Calculated properties

bare rutile TiO2(110), ordered monolayer of the amine C4H11N (R-NH2 → RNH2*, R = butyl), 3.49 molecules per nm², 2 per cell by r2SCAN+rVV10 on rev-vdW-DF2 geometries (remark: this kind of calculation missed its lab check; sensitive to the slab's thickness; such changes were mostly too negative) -> WF shift vs. uncoated substrate (flat-band vacuum-level step) -2.10 eV
elementary step OCFO* + * → CO2* + F* on Ir(100) by harmonic transition-state theory on optB88-vdW//rev-vdW-DF2 (remark: the same calculation in rev-vdW-DF2 missed its lab check on barriers; the saddle is mainly another motion than the bond's breaking) -> log₁₀ of the forward rate constant k_f (s⁻¹) at 200 °C 3.6, log₁₀ of the forward rate constant k_f (s⁻¹) at 300 °C 5.3, log₁₀ of the forward rate constant k_f (s⁻¹) at 400 °C 6.5, log10(k_rev/s⁻¹) at 300 °C, per site at unit coverages 6.8
elementary step SiH3Cl* → SiH2Cl* + H* on the Ir-precovered (19.1 per nm²) Si-terminated IrSi(011) surface, axes b < a < c, cell cross-section 1.57 nm^2 by r2SCAN+rVV10//rev-vdW-DF2 (remark: the same calculation in rev-vdW-DF2 missed its lab check on clean surfaces' barriers; it may split as it lands; the saddle is mainly another motion than the bond's breaking) -> activation barrier relative to the adsorbed reactant 0.13 eV
shorted MIM structure with TiC(001) plates and a (001)-oriented P4mm PbZr0.5Ti0.5O3 insulator, 16 cation planes thick, ending in (Zr,Ti)O2 below and PbO above, ordered alloy, rock-salt TiC strained to fit the film, abrupt single-domain model, polarized toward the top interface by HSE06 band edges on the r2SCAN+rVV10 line-up (remark: this method missed its lab check; the electrode is strained by up to 7.7%; carriers spilled into the film in r2SCAN+rVV10, so barriers and fields reflect a pinned band edge, not the interface) -> n-type SBH (polarization away from the interface) 1.24 eV, Schottky barrier for electrons Φ_Bn (P toward the contact) 0.07 eV, hole injection barrier at the electrode from which the polarization points away 2.31 eV, hole injection barrier at the electrode to which the polarization points 3.48 eV
NO on Ge(100)-(2×1) where every dimer carries one OH on one atom and one H on the other, the OH always on the same side of the row, intact molecule, surface coverage 0.78 nm^-2 by rev-vdW-DF2//r2SCAN+rVV10 (remark: not checked against measurements; at best metastable, as a reacted form is lower in r2SCAN+rVV10) -> E_ads (negative for stable adsorption) -0.23 eV
amorphous In-Zn oxide (In:Zn = 5:1), In atom (bonded to 5 O at 2.09 to 2.39 Å), defect-free, quenched sample 3 by r2SCAN with semicore states (remark: such values missed their lab check, which had only other elements; a learned potential made the glass) -> ¹¹⁵In quadrupolar coupling constant C_Q -105 MHz
silicon-rich hydrogenated amorphous silicon nitride (SiN:H) with 13% H (modelled as Si52N56H16), reaction Si-H + H2 → Si-H + H2 of one molecule with one Si-H bond, at one 1.48 Å bond picked for a low product, with the attacked Si bonded to 2 H and 2 N, and the leaving H to 1 Si by r2SCAN+rVV10 (remark: not checked against measurements; the glass is a bond-switching model) -> energy of the pre-reaction complex relative to the gas-phase molecule and the bare glass -0.02 eV
Co(0001) (clean surface), Si atom (in Cl3Si; bonded to 3 Cl, and to 3 Co of the surface) of the adsorbed product of the step SiCl4 → SiCl3* + Cl*, adsorption density 1.19 nm⁻² by r2SCAN+rVV10 (remark: the product may have lower forms) -> minimum bond distance r_min(Si–Cl) 2.06 Å, maximum Si–Cl bond length 2.16 Å, shortest Si–Co bond length to the surface 2.18 Å, maximum bond length r_max(Si–Co_surf) 2.71 Å, height relative to the topmost heavy atom of the surface before adsorption 2.0 Å
amorphous In-Ga-Zn-O (In:Ga:Zn = 1:3:2), O atom (bonded to 1 In, 1 Ga and 1 Zn; 3.77 Å from the defect) at interstitial H (charge -1; as H on metal; nearest metals Ga at 1.6 Å, Zn at 2.3 Å, Zn at 2.4 Å, Ga at 2.7 Å and Zn at 3.1 Å) by DFT (r2SCAN) (remark: not checked against measurements; a learned potential made the glass; usually not the lowest form at this charge; without the cell's charged background, about 0.2 eV higher per unit of positive charge; with the core hole its sign may differ) -> ΔE_B(O 1s, initial state) with respect to the pristine-film O average -0.22 eV, O 1s BE shift (initial state only, same atom, defective minus pristine) -0.14 eV
alpha-GaN, lithium on the gallium site complexed with manganese on the gallium site, charge -2, spin 2, about Cs symmetry, nucleus: Ga with 4 N at 1.93 to 1.96 Å, 3.23 Å from the atom with the most spin, mean of 2 alike by PBEsol on HSE06 geometries (remark: the isotropic part lacks core polarization) -> gallium-69 contact hyperfine constant 16.7 MHz, b(⁶⁹Ga) (axial hf term, A∥ = a + 2b) 0.76 MHz
vapor-phase conversion of Ti(CH3)Cl3 to Ti((CH3)3CNH)Cl3 by protonolysis with (CH3)3CNH2 (byproduct CH4) by PBE0-D3(BJ)//ωB97X-D3(BJ) (remark: the same calculation in ωB97M-V missed its lab check on transition metals' reaction enthalpies) -> ΔH_rxn at 298 K -121.6 kJ/mol
zinc-blende SiC, phosphorus on the silicon site complexed with a hydrogen interstitial, 3C polytype, charge +1, spin 1/2, about C3v symmetry, nucleus: Si with 4 C at 1.87 to 1.92 Å, 3.15 Å from the atom with the most spin, mean of 6 alike by hybrid DFT (HSE06) (remark: this charge is never the stable one) -> integrated spin magnetization in the atom's Voronoi volume 0.012 electrons, s-projected spin magnetization within the atom's PAW sphere 0.001 electrons, p-projected spin magnetization within the atom's PAW sphere 0.004 electrons, integrated d spin density inside the atomic PAW sphere 0.002 electrons
Ru(0001) (clean), band of the bend of CH bonded to two C and Ru (mixed with the bend of CH bonded to two C; skeletal bend at CH bonded to two C and Ru; the 5th highest in wavenumber of 6 such; 2 modes per cell) at the reacting site before the step C5H5* + H* → CpH (earlier: CpH dissociates at a bond to H), supercell cross-section 1.0 nm² by DFT (PBEsol) (remark: such values missed their lab check in r2SCAN+rVV10) -> intensity-weighted mean harmonic frequency 751 1/cm
CoSi in P2_13, substrate-free layer, 1.1 nm thick, parallel to the (100) plane, 20-atomic-layer slab, both sides Co/Si-terminated and cleaved 0.87 Å above the next Co/Si plane, top side covered by an ordered N overlayer (5.2 atoms nm⁻²), at 300 K, current parallel to the more conductive in-plane <100> axis by PBEsol on rescaled r2SCAN geometries (remark: not checked against measurements; functionals differ widely on its moments) -> conductance per unit width in the ballistic limit 3.55 G₀/nm, ballistic conductance per unit cross-sectional area 0.251 ×10¹⁵ S/m², ballistic conductance per unit area relative to bulk 3.32, conductivity relative to bulk at the same constant relaxation time 2.33, relative contribution of the majority spin channel to the total ballistic conductance 54 %, ballistic conductance relative to the clean film along the same crystal direction 0.707
monoclinic Ga2O3, hafnium on the gallium site complexed with zinc on the gallium site, charge +1, spin 1/2, on the Ga site with 4 O at a mean 1.84 Å and the Ga site with 6 O at a mean 2.00 Å, about C1 symmetry, nucleus: Zn with 4 O at 1.90 to 1.98 Å, part of the defect, 1.98 Å from the atom with the most spin by hybrid DFT (HSE06) -> zinc-67 nuclear quadrupole coupling constant (NQCC) 21.3 MHz, electric field gradient asymmetry parameter 0.57, integrated spin magnetization in the atom's Voronoi volume 0.003 electrons, s-projected spin magnetization within the atom's PAW sphere -0.003 electrons, p-projected spin magnetization within the atom's PAW sphere -0.005 electrons, integrated d spin density inside the atomic PAW sphere 0.010 electrons
unmodified rhenium (0001), ordered monolayer of the phosphonic acid C4H11O3P (R-PO(OH)2 → RPO3H* + ½ H2, R = butyl), Γ = 5.08 molecules nm⁻², 1/cell by rev-vdW-DF2 (remark: not checked against measurements) -> energy change per molecule on reaction of the gas with the uncoated surface (negative if energy is released) -2.59 eV, areal reaction energy ΔE/A (uncoated surface and gas as reference, ΔE < 0 favorable) -13.2 eV/nm², φ (uncoated substrate) 5.26 eV
wurtzite AlN in P63mc, Hf on Al's site next to Ti on Al's site, charge +1, spin 1/2, about Cs symmetry, nucleus: Al with 4 N at 1.86 to 1.89 Å, 3.24 Å from the atom with the most spin, mean of 2 alike by DD-PBE0 on HSE06 geometries -> ²⁷Al quadrupolar coupling constant -3.28 MHz, integrated spin magnetization in the atom's Voronoi volume 0.004 electrons
amorphous La2Si2O7, reaction La-O + H2S → La-SH + H-O of one molecule with one La-O bond, at one 2.64 Å bond picked for a low transition state and for a low product, with the attacked La bonded to 9 O, and the leaving O to 3 La at angles of 95° and 138° to the bond by rev-vdW-DF2 on r2SCAN+rVV10 geometries (remark: not checked against measurements; a learned potential made the glass; other bonds change too; the search is unsure in glasses with a metal) -> energy of the pre-reaction complex relative to the gas-phase molecule and the bare glass -0.53 eV
the reaction WOCl4* → WCl4* + O* on Si-terminated tetragonal WSi2(112) precovered with 14.5 Si per nm², 1.24 nm² cell by r2SCAN+rVV10//rev-vdW-DF2 (remark: the same calculation in rev-vdW-DF2 missed its lab check on clean surfaces' barriers; the barrier may be too high, as the path starts above the reactants' lowest state; the saddle has no imaginary mode on a rigid slab; the search may have missed a lower arrangement of the layer; the clean surface was searched harder than the layer; further bonds break past the saddle) -> transition-state energy relative to that on the clean surface, both referenced to the gas phase -0.07 eV
clean m-HfO2(-111), ligand transfer O* + COCl2 → O-COCl* + Cl*, which hands Cl to a top Hf atom (originally bonded to 6 O), 1.31 nm^2 surface supercell by ωB97M-V//r2SCAN+rVV10 (remark: not checked against measurements; a lower path may exist; the saddle may be that of another motion) -> intrinsic barrier from the adsorbed state 0.19 eV, energy of the TS referenced to the separated reactants -0.76 eV, E_a,rev 2.33 eV, overall barrier height, max(E_j − E_i) for state j after state i 0.19 eV
gaseous Rh(CH3)3F3 by ωB97M-V//ωB97X-D3(BJ) (remark: a species has a lower, rearranged form) -> spin multiplicity of the ground state 2
gas-phase ligand exchange between WOF4 and SiH(CH3)3 to form WH(O)F3 and SiF(CH3)3 by ωB97M-V//ωB97X-D3(BJ) -> Eckart tunnelling factor κ at 100 °C for the highest TS 1, Eckart tunnelling factor κ at 200 °C for the highest TS 1, Eckart tunnelling factor κ at 300 °C for the highest TS 1, Eckart tunnelling factor κ at 400 °C for the highest TS 1
zinc-blende GaAs in F-43m, interstitial Fe, charge +1, spin 3/2, about C3v symmetry, nucleus: Ga with 4 As at 2.41 to 2.53 Å and 1 Fe at 2.56 Å, 2.56 Å from the atom with the most spin, mean of 3 alike by DD-PBE0 on HSE06 geometries (remark: the isotropic part lacks core polarization) -> gallium-69 contact hyperfine constant -18.5 MHz, b(⁶⁹Ga) (axial hf term, A∥ = a + 2b) -1.38 MHz
amorphous In-Ga-Zn oxide (In:Ga:Zn = 3:1:1), O atom (bonded to 4 In; 2.86 Å from the defect) at interstitial H (charge -1; as a hydroxyl; nearest metals Ga at 2.4 Å, Zn at 2.5 Å, In at 2.6 Å, In at 2.8 Å and In at 2.9 Å) by DFT (r2SCAN) (remark: not checked against measurements; a learned potential made the glass; it may ionize in a larger cell; metals trap two of the electrons, and in HSE06 such forms are almost never as stable as charge +1; includes a lasting rearrangement of the glass; without the cell's charged background, about 0.2 eV higher per unit of positive charge; with the core hole its sign may differ) -> ΔE_B(O 1s, initial state) with respect to the pristine-film O average 0.67 eV, O 1s BE shift (initial state only, same atom, defective minus pristine) 0.06 eV